Simulation summary

| Compound | Symmetry | System | Method | Remark | Result | measured |
|---|---|---|---|---|---|---|
| Zr2RuGe2 | P4/mbm, No. 127 | neutral hydrogen in an interstitial position, supercell of 30 atoms | r2SCAN | - | density of states within about 0.4 eV of the Fermi level 0.334 states/eV per atom | - |
| In2Al5P4Sb3 | Cm | Sn substituting for In (next to 4 P), 10% Sn | r²SCAN+D3(BJ)-ATM | - | net spin moment of the cell 1 μB; largest spin moment on one atom 0.164 μB | - |
| La3Ta2N6 | - | film, in (101) orientation,, thickness ≈ 12 Å, Cr substituted for the outermost Ta | HSE06 | - | work function 3.31 eV | - |
| HfSSe | C2/m, No. 12 | - | r²SCAN+D3(BJ) | - | mean electron effective mass 0.56 electron masses | - |
| HfNbO4 | P-421m | neutral Nb vacancy, 24-atom cell, from the pure elements | PBEsol | doubtful: a missing or small moment may come from starting with too little spin, or none | formation energy 4.28 eV | - |
| Hf3ZrTa2W2Si4 | Pm, No. 6 | - | MACE-MPA-0 (machine-learned potential) | - | volume 17.1 Å³ per atom | - |
| La6Sn2Te3S | P-1, No. 2 | neutral hydrogen in an interstitial position, 36-site supercell, all Δμ = 0 relative to the elemental phases | LDA | doubtful: it includes the strain energy of another functional's geometry | formation energy -0.42 eV | - |
| Ag2GeS3 | Cc | - | r2SCAN | - | lattice constant a 6.739 Å; lattice constant b 12.37 Å; lattice constant c 6.637 Å; density 4.788 g/cm³; mean distance to the nearest neighbour 2.309 Å; β of the conventional cell 105.4 ° | Ag2GeS3 (orthorhombic, Cmc21): density 4.828 g/cm³ (calculated from lattice parameters, X-ray) |
| α-Li2O | - | tin dopant on a lithium site, doped with 6.25% tin | r²SCAN+D3(BJ) | - | net spin moment of the cell 1 μB; largest spin moment on one atom 0.324 μB | - |
| RhZn | - | (110) film, about 10 Å thick, with Au for the outermost Rh | r2SCAN | - | computed band gap 0.00 eV | - |
| V2MoGe2 | P4/mbm, No. 127 | - | PET-OMat-S (machine-learned potential) | - | shear modulus (Hill average) 68.47 GPa; Young's modulus (Hill average) 181.5 GPa; elastic constant C11 255.7 GPa; elastic constant C12 171.7 GPa; elastic constant C13 131.1 GPa; elastic constant C33 204.0 GPa | - |
| NbVI6 | P-31m | neutral Cu interstitial, 24-atom cell, from the pure elements | r²SCAN+D3(BJ) | doubtful: the run may have ended in a false, metastable or unconverged electronic or spin state | formation energy 1.23 eV | - |
| TaAsTe | Immm, No. 71 | (100) surface plane, d_slab = 5.4 Å | HSE06 | - | work function 4.57 eV | - |
| BaAu2InBi | I-4m2, No. 119 | (100) surface plane, d_slab = 4.7 Å | HSE06 | doubtful: it includes the strain energy of another functional's geometry | surface energy 0.54 J/m² | - |
| GaAl3P2Sb2 | Cm, No. 8 | - | PBEsol | - | lowest optical phonon at the zone centre (negative if imaginary) 49.81 cm⁻¹ | - |
| B2 IrAl | - | - | PBEsol | - | density of states within about 0.4 eV of the Fermi level 0.371 states/eV per atom | - |